Compound, Symmetry, System, Method, Result
Zn₃BeTe₄, "P4̄3m, no. 215", "Te interstitial, at the chemical potential limit most favorable to the defect", r²SCAN+rVV10 with HSE06 band edges, formation energy with Fermi level at valence band top (charge +2) 2.53 eV; formation energy with Fermi level at valence band top (charge +1) 2.45 eV; formation energy with Fermi level at valence band top (charge 0) 2.79 eV; formation energy with Fermi level at valence band top (charge -1) 5.07 eV; formation energy with Fermi level at valence band top (charge -2) 6.93 eV
CdBe2Se3, Fdd2, "In on Cd's site, in the growth that favours it most", r²SCAN with HSE06 band edges, formation energy with Fermi level at valence band top (charge +1) -1.28 eV; formation energy with Fermi level at valence band top (charge -1) 3.95 eV